According to DFT (r2SCAN), Nb2Pt3 (Immm) has a real part ε1 of the complex permittivity for 633 nm light of 1.8 and an ε2 at 633 nm of 22. According to r²SCAN+rVV10, cubic I1 P7 Sr2 (P213) has a mean Bader charge on strontium atoms of 1.52 e, a mean Bader charge on phosphorus atoms of -0.33 e and a mean Bader charge on iodine atoms of -0.72 e. According to DFT (r2SCAN), tetragonal Ga3 K2 (I4/mmm) has an n-type DOS effective mass of 0.74 mₑ, an electron effective density of states (Nc) at 300 K of 1.6e+19 cm⁻³, a CB1–CB2 separation of 0.50 eV, an effective mass of holes of 0.99 mₑ, a hole DOS effective mass of 2.6 mₑ and an effective density of states at the valence band edge at 300 K of 1e+20 cm⁻³. According to r²SCAN+rVV10, tetragonal Cd1 Si1 Te4 Tl2 (I-42m) has a distance between the nearest silicon and tellurium atoms of 2.55 Å, a distance between the nearest cadmium and tellurium atoms of 2.85 Å and a distance between the nearest thallium and tellurium atoms of 3.49 Å. At the r²SCAN+U shifted to the HSE06 gap level, Cu2Ti3Nb(PO4)6 (R3) shows a theoretical E_onset − Eg of 0.01 eV, a direct optical absorption onset E_onset at 10 μm⁻¹ of 1.19 eV and a theoretical maximum power conversion efficiency of a 0.5 μm thick solar cell from direct absorption of 31.2 %. According to DFT (r2SCAN), hexagonal Ni1 Pd3 (P63/mmc) has a N(EF) of 0.83 per eV per atom. At the DFT (r2SCAN) level, BaPd4Sn2 (I4/mcm) shows a volume per atom of 20.9 Å³ per atom. According to DFT (r2SCAN), gamma-tin difluoride has an electric field gradient (EFG) Vzz at tin nuclei of -22.1 ×10²¹ V/m², an EFG asymmetry parameter η at the Sn site of 0.17, an electric field gradient (EFG) Vzz at fluorine nuclei of 9.80 ×10²¹ V/m² and an EFG asymmetry parameter η at the F site of 0.19. According to DFT (r2SCAN), Sc6Ge2TeS3 (C2/m) has a distance between the nearest scandium and sulfur atoms of 2.57 Å, a distance between the nearest scandium and germanium atoms of 2.68 Å and a distance between the nearest scandium and tellurium atoms of 2.87 Å. According to DFT (r2SCAN), monoclinic Dy1 N6 Sm5 (C2/m) has a distance between the nearest dysprosium and nitrogen atoms of 2.48 Å and a distance between the nearest samarium and nitrogen atoms of 2.50 Å. According to DFT (r2SCAN), orthorhombic Cu2 Sc1 Zn10 (Fmmm) has a real part ε1 of the complex permittivity for 633 nm light of -4.7 and an ε2 at 633 nm of 18. At the r²SCAN+U level, trigonal Mo1 O8 Tl1 W2 (P-3m1) shows an n-type DOS effective mass of 2.3 mₑ, an electron effective density of states (Nc) at 300 K of 8.7e+19 cm⁻³, a gap to the next-higher conduction band in the same spin channel of 0.15 eV, an effective mass of holes of 3.1 mₑ, a hole DOS effective mass of 7.7 mₑ and an effective density of states at the valence band edge at 300 K of 5.4e+20 cm⁻³. According to r²SCAN+U+rVV10, triclinic F12 Ta2 V1 (P-1) has a depth of the other spin channel's band edge below the valence band maximum of 5.02 eV and an absolute difference between majority- and minority-spin CBM energies of 0.02 eV. At the DFT (r2SCAN) level, monoclinic Co2 Nb1 Sn2 V1 (Pm) shows a tin 5s occupation number per atom of 1.3, an occupied Sn 5s band center relative to the valence band maximum of -7.69 eV, a tin 5p occupation number per atom of 3.0 and an occupied Sn 5p band center relative to the valence band maximum of -2.67 eV. According to r²SCAN+rVV10, C12H12EuNaO12 (C2221) has a hole DOS effective mass of 5.7 mₑ, an effective density of states at the valence band edge at 300 K of 3.4e+20 cm⁻³, a spacing between the uppermost valence band and the next one of like spin of 0.16 eV and an energy separation between the spin-up and spin-down valence-band maxima of 0.00 eV. At the r²SCAN shifted to the HSE06 gap level, GaP3O9 (Cc) shows a long-wavelength index of refraction of 1.60, a high-frequency relative permittivity of 2.55, a real refractive index (589 nm) of 1.61, a static electronic birefringence of 0.017, a birefringence (λ = 589 nm) of 0.017 and an Abbe value of 83. At the r²SCAN+U level, monoclinic Ni1 O6 Pb1 Si2 (C2/c) shows a hole effective mass at 23 degrees from the direction perpendicular to the ab plane of 0.78 mₑ, a hole effective mass along a direction 2° from [10−1] of 2.8 mₑ and a hole effective mass along the b axis of 30 mₑ. At the hybrid DFT (HSE06) level, monoclinic Ga4 O8 Ti1 (C2/m) shows a theoretical band gap of 4.26 eV. At the r²SCAN + SOC level, tetragonal Na2 Ni1 O2 Rb1 (I4/mmm) shows a MAE per unit volume of 0.26 MJ/m³ and a magnetocrystalline anisotropy (MCA) of 0.16 meV per magnetic atom. At the hybrid DFT (HSE06) level, monoclinic La1 O6 Ru1 Sr2 (C2/m) shows a theoretical band gap of 2.53 eV. At the r²SCAN + SOC level, Bi12CoO20 (I23) shows an orbital contribution to the Co magnetic moment with spins oriented along the a axis of 0.035 μB. According to r²SCAN+rVV10, monoclinic Bi3 La6 Sb2 Te1 (C2/m) has an occupied Bi 6p band center relative to the Fermi level of -2.09 eV, an antimony 5s occupation number per atom of 1.5, an occupied Sb 5s band center relative to the Fermi level of -9.04 eV, an antimony 5p occupation number per atom of 3.8, an occupied Sb 5p band center relative to the Fermi level of -2.24 eV and a tellurium 5s occupation number per atom of 1.6. According to DFT (r2SCAN), cubic N1 Ta3 Ti3 (Fd-3m) has a mean Bader charge on titanium atoms of 1.20 e, a mean Bader charge on tantalum atoms of -0.59 e and a mean Bader charge on nitrogen atoms of -1.82 e. According to hybrid DFT (HSE06), monoclinic Ag5 Cl6 Na1 (C2/m) has a theoretical direct gap Eg^dir of 2.82 eV and a theoretical Eg^SOC of 2.75 eV. At the DFT (r2SCAN) level, monoclinic KDN (KN3O4) (P21/c) shows a distance between the nearest nitrogen and oxygen atoms of 1.23 Å, a nearest-neighbour N–N distance of 1.35 Å and a distance between the nearest potassium and oxygen atoms of 2.81 Å. According to DFT (r2SCAN), orthorhombic Nb12 Rh3 Ta1 (Pmmm) has a theoretical Eg^SOC of 0.00 eV. At the DFT (r2SCAN) level, triclinic Co1 Ge13 P1 Si17 (P1) shows a silicon 3p occupation number per atom of 2.7, an occupied Si 3p band center relative to the valence band maximum of -3.85 eV, a phosphorus 3p occupation number per atom of 3.6 and an occupied P 3p band center relative to the valence band maximum of -4.22 eV. At the r²SCAN+U level, monoclinic Mg2 Ni1 O4 Zn1 (P2/m) shows a mean Bader atomic volume of magnesium of 4.4 Å3, a mean Bader atomic volume of zinc of 8.4 Å3, a mean Bader atomic volume of nickel of 8.7 Å3 and a mean Bader atomic volume of oxygen of 12.2 Å3. At the DFT (r2SCAN) level, LuCuS2 (Pnma) shows a lutetium 5d occupation number per atom of 1.9, a lutetium 4f occupation number per atom of 14, an occupied Lu 4f band center relative to the valence band maximum of -4.68 eV, a copper 3d occupation number per atom of 9.7, an occupied Cu 3d band center relative to the valence band maximum of -1.87 eV and a sulfur 3p occupation number per atom of 4.8. At the DFT (r2SCAN) level, orthorhombic Ge3 La4 Zn1 (Pmm2) shows a spontaneous magnetization of 0.094 T and a spin polarization P at the Fermi energy of 27 %. At the DFT (r2SCAN) level, trigonal Cs1 O3 Se1 Tl1 (P-3m1) shows a mh (∥ ab) of 0.98 mₑ and a hole mass parallel to the c-axis of 10 mₑ. At the r²SCAN+rVV10 level, monoclinic La6 P1 Se5 (C2/m) shows an unscreened free-carrier plasma energy ħω_p of 4.06 eV, a lowest bare plasma energy over all polarisations of 3.79 eV, a position of the lowest plasmon resonance of 1.93 eV, a width of the transparent region above the plasmon frequency of 0.00 eV, a solar absorptance αs (opaque) of 48 % and a luminous transmittance T_lum for a 10 nm thin film of 77 %.